crystal; symmetry; system; method; remark; result
2×1-reconstructed Si(100) surface with each dimer atom capped by a single hydrogen atom; -; reaction Si-H* + Al(NMe2)3 → Si-Al(NMe2)2* + HNMe2 (ligand exchange on a hydrogen-ended surface), in-plane supercell area of 1.18 nm²; rev-vdW-DF2//r2SCAN+rVV10; not checked against measurements; "reactant adsorption energy (negative if bound) -0.67 eV; ΔE_rxn (separated reactants → separated products) -0.05 eV; energy of reaction with all products still adsorbed, relative to the isolated reactants -1.38 eV; energy of desorption of the volatile reaction product 1.33 eV"
AuAl2; Fm-3m; Pd migration by the vacancy mechanism, on Al's site, paired with a vacancy of Al; optB86b-vdW on r2SCAN geometries; not checked against measurements; solute–vacancy binding energy (positive = attractive) 0.39 eV